Computed values

According to r2SCAN+rVV10, the band of the Si-O stretch of OH bonded to Si (mixed with the bend of OH bonded to Si; motion of the slab's own bonds; 2 modes per cell) at the reacting site after the step O-Mo(NMe2)3* → O-MoH(NMe2)2* + MeN=CH2 (earlier: Mo(NMe2)4 binds at O-H and loses NMe2 as HNMe2) on α-cristobalite SiO2(101) surface with 4.9 single silanol groups per nm² (supercell cross-section 1.6 nm²) (remark: not checked against measurements; the product may have lower forms) has an IR band intensity per simulation cell (electric field along the surface normal) of 85 km/mol. At the r2SCAN+rVV10 level, the band of the skeletal bend at CH bonded to two C and Si (mixed with the Si-C stretch of CH bonded to two C and Si; bend of CH bonded to two C; the lower in wavenumber of 2 such; one mode per cell) at the reacting site after the step Si-H* + CoCp2 → Si-C5H5* + CoH(C5H5) on Si(100)-(2×1), with one H on each dimer atom (1.2 nm² cell) (remark: not checked against measurements; the product may have lower forms) shows an IR band intensity per simulation cell (electric field along the surface normal) of 22 km/mol.